Calculated properties

HfO2(-111) (monoclinic, fluorinated, F coverage 18.3 nm⁻²), surface Hf atom (bonded to 3 O and 4 F, and to F of the adsorbate; 2.2 Å below the adsorbate-free surface's top heavy atom) beside intact adsorbed WF6, areal coverage of 0.76 per square nanometer by r2SCAN+rVV10 (remark: the surface is metastable, as it has a lower form; a bond of the surface opens) => minimum Hf–O bond length 1.96 Å, maximum Hf–O bond length 2.25 Å, minimum Hf–F bond length 2.04 Å, maximum Hf–F bond length 2.37 Å, Hf(surface)-F(adsorbate) bond distance 2.40 Å